WC run on orthorhombic Ca-La-Rh-Cu compound CaLaRhCu (Amm2) finished: electronic density of states near the Fermi level (within about 0.2 eV) = 0.630 states/eV per atom, Fermi velocity averaged over the Fermi surface = 3.936 10⁵ m/s
PET-MAD-S 1.6 (machine-learned potential) run on monoclinic Sn2Si3C3 (Pm), -0.5% (100) biaxial strain finished: strain energy per atom = 0.848 meV atom⁻¹, ⟨σ∥⟩ (tension positive) = -1.082 GPa
PET-OMAD-S (machine-learned potential) run on rhombohedral Ba-Au-Zn-In compound BaAuZnIn (R3m) finished: isotropic shear modulus μ (Hill approximation) = 15.09 GPa, E_Hill = 40.71 GPa, single-crystal elastic constant C11 = 83.12 GPa, single-crystal elastic constant C12 = 50.35 GPa, single-crystal elastic constant C13 = 28.56 GPa, single-crystal elastic constant C33 = 49.45 GPa
GGA-PBEsol run on rhombohedral Li5Cl4F (R-3m) (remark: doubtful: the cell is unstable against strain in DFT) finished: single-crystal elastic constant C11 = 50.95 GPa, single-crystal elastic constant C12 = 47.37 GPa, single-crystal elastic constant C13 = 19.91 GPa, single-crystal elastic constant C33 = 71.71 GPa, single-crystal elastic constant C44 = 21.11 GPa
HSE06 hybrid DFT run on ScCuSnS3 (P21/m) finished: atomic volume = 20.0 Å³ per atom
r2SCAN meta-GGA run on trigonal sodium thorium antimonide (Na2ThSb2) (P-3m1) finished: formation energy = -0.82 eV/atom
HSE06 hybrid DFT run on tetragonal manganese aluminum telluride (MnAl2Te4) (I-42m) finished: calculated band gap = 2.04 eV
HSEsol run on 27R-SiC, +1.6% (0001) biaxial strain finished: calculated Eg^dir = 4.107 eV [experimental value: unstrained SiC (3C, F-43m): smallest direct gap 5.8 eV (X5v-X1c critical point transition, assigned with band calculation, reflectivity)]